DFT results

| formula | symmetry | system | theory | remark | formation energy [eV] |
|---|---|---|---|---|---|
| Na$_{2}$SrPbCl$_{6}$ | R3 | neutral H interstitial, 40-atom cell, from the pure elements | r²SCAN+rVV10 | doubtful: it includes the strain energy of another functional's geometry | 2.8 |
| Zr$_{4}$GaC$_{3}$ | P6$_{3}$/mmc | neutral Ga antisite on the Zr site (6-fold site), 48-atom cell, from the pure elements | DFT (LDA) | doubtful: it includes the strain energy of another functional's geometry | 5.7 |
| YCu$_{2}$As$_{2}$ | P$\bar{3}$m1 | neutral Y vacancy defect, 30-atom cell, from the pure elements | r²SCAN+rVV10 | - | 5.4 |
| Cd$_{4}$SSe$_{3}$ | Pmm2 | neutral S antisite on the Se site (site 2 of 2), 32-atom cell, from the pure elements | DFT-r2SCAN | - | -0.1 |
| CaRuFeSi$_{2}$ | I$\bar{4}$m2 | neutral Ru vacancy defect, 25-atom cell, from the pure elements | DFT (LDA) | doubtful: it includes the strain energy of another functional's geometry | 2.6 |
| Ca$_{3}$Cu$_{4}$Si$_{2}$ | C2/m | neutral Ca vacancy defect (13-fold site), 27-atom cell, from the pure elements | DFT-HSE06 | doubtful: it includes the strain energy of another functional's geometry | 2.4 |
| Nb$_{2}$RhAl$_{3}$ | P6$_{3}$/mmc | neutral Nb antisite on the Al site, 36-atom cell, from the pure elements | DFT-HSE06 | doubtful: it includes the strain energy of another functional's geometry | 1.2 |
| Cd$_{5}$ZnSe$_{5}$Te | Pmm2 | neutral Se vacancy defect (site 4 of 5), 24-atom cell, from the pure elements | rSCAN | doubtful: it includes the strain energy of another functional's geometry | 3.0 |